Q: What does DD-RSH-CAM give for interstitial H (Hᵢ) in tetragonal TiSnO₄ (space group I4₁md) (remark: further charges may be stable)?
A: The transition level above valence band (+1/0) is 3.54 eV and the transition level below conduction band (+1/0) is 1.01 eV.

Q: What does HSE06 hybrid DFT give for substitutional B on the Si site (BSi) in α-quartz silica?
A: The transition level above valence band (+1/0) is 0.26 eV, the transition level below conduction band (+1/0) is 7.52 eV, the transition level above valence band (0/-1) is 1.89 eV and the transition level below conduction band (0/-1) is 5.89 eV.

Task: estimate the DD-RSH-CAM result for a Mg antisite on the Os site (MgOs) in hexagonal LiMg₄Os₂H₁₃ (space group P6₃/mmc).
Answer: transition level above valence band (+2/0) 3.21 eV and transition level below conduction band (+2/0) 2.59 eV

Q: What does HSE06 hybrid DFT give for substitutional Mg on the Er site (MgEr) in orthorhombic K₃ErSi₃O₈(OH)₂ (space group Pnma) (remark: further charges may be stable; 4f levels left out)?
A: The transition level above valence band (0/-1) is 1.27 eV and the transition level below conduction band (0/-1) is 5.26 eV.